First-principles data

Compound	Space group	Case	Functional	Result
Pb₆Se₅ (lead selenide)	No. 12	-	DFT-PBEsol	density of states within about 0.4 eV of the Fermi level 0.236 states/eV per atom
CN₄OZr₆	No. 5	-	DFT-r2SCAN	theoretical band gap 0.00 eV
W₂SnS₆ (tungsten tin sulfide)	No. 156	-	r2SCAN+D3(BJ)	volume 19.4 Å³ per atom
Na₂O₄Te	No. 139	-	DFT-r2SCAN	hole mass (harmonic mean over directions) 1.830 m_e
ZrMoWN3	Imm2	on the lattice of ZrMoCrN3	DFT-PBEsol	mean distance to the nearest neighbour 1.914 Å; mean distance from the W site to its 4 nearest neighbours 1.910 Å
SrCaAg₂F₈ (strontium calcium silver fluoride)	No. 97	-	DFT-r2SCAN	lattice constant a 5.651 Å; lattice constant c 10.95 Å; density 4.707 g/cm³; mean distance to the nearest neighbour 2.155 Å
intermetallic PdAu₃Sn₆	No. 156	-1.6% (0001) biaxial strain	DFT-PBEsol	theoretical band gap 0.00 eV
CdInBr3	Pnma	on the lattice of MgInBr3	DFT (LDA)	hole mass (harmonic mean over directions) 0.932 m_e
Hf₄ScGaN₂ (hafnium scandium gallium nitride)	No. 187	+2% strain along the [11̄00] axis, no transverse cell relaxation	MGGAC	density of states within about 0.2 eV of the Fermi level 0.425 states/eV per atom
GeSeTe	No. 71	under an applied pressure of 4.5 GPa	r2SCAN+D3(BJ)-ATM	volume 26.9 Å³ per atom
intermetallic Ta₃Zr₂Fe₂	No. 12	-2.4% (001) biaxial strain	PET-OMAD-S (machine-learned potential)	energy relative to the unstrained cell 10.92 meV/atom; mean in-plane stress, positive in tension -4.381 GPa
Ti2Ag3	I4/mmm	at 10 GPa	DFT-HSE06	net moment 0.45 μB per atom
Ta5Mn	Cmmm	-4.5% biaxial strain in the (001) plane	SevenNet-l3i5 (machine-learned potential)	volume 16.9 Å³ per atom
zinc-blende BeSe	-	-3% (111) biaxial strain	DFT-PBEsol	mean electron mass 0.33 electron masses
MoP₂ (molybdenum phosphide)	No. 36	-	RPA@r2SCAN	energy of formation -0.55 eV per atom
CsCl-type LaP	-	-	DFT-PBEsol	density of states within about 0.2 eV of the Fermi level 0.455 states/eV per atom